Crystal; Symmetry; Functional; Result
PtAu2Sn2Bi2; C2/m; r²SCAN; "n(Sn 5p) per atom summed over filled states 2.5; centre of gravity of the occupied Sn 5p states with respect to the Fermi energy -3.62 eV; n(Bi 6s) per atom summed over filled states 1.9; centre of gravity of the occupied Bi 6s states with respect to the Fermi energy -10.98 eV; n(Bi 6p) per atom summed over filled states 3.1; centre of gravity of the occupied Bi 6p states with respect to the Fermi energy -2.95 eV"
U₂CeRb₃S₆; C2/m; r2SCAN+rVV10; "n(Rb 4p) per atom summed over filled states 6.0; occupied Rb 4p band center relative to the valence band maximum -12.38 eV; n(Ce 5d) per atom summed over filled states 1.7; n(Ce 4f) per atom summed over filled states 1.2; occupied Ce 4f band center relative to the valence band maximum -0.50 eV; n(U 6d) per atom summed over filled states 2.0"